[rev-vdW-DF2] cleavage of hydrogen from surface-bound SiHCl2, with SiCl2 and H both staying adsorbed, on tetragonal WSi2(112) terminated by silicon (remark: not checked against measurements): reaction energy relative to isolated adsorbed species, without coadsorbate interactions = -0.33 eV
[r2SCAN+rVV10] methylated amorphous SiO2 with 2.8 Si-CH3/nm² and 1.4 OH/nm² (model of SiOCH), reaction Ru(tmm)(CO)3 → Ru(tmm)(CO)2* + CO (Ru(tmm)(CO)3 = tricarbonyl(trimethylenemethane)ruthenium) at a full inhibitor layer of octylphosphonic acid (bound by OctPO3H2 + OH* → PC8H18O3* + H2O; 0.7 per nm²), 1.45 nm² cell (remark: not checked against measurements; one patch of a glass that a learned potential made; the slab may have a lower form): reaction energy to the fully separated products, referenced to the separated reactants = 1.28 eV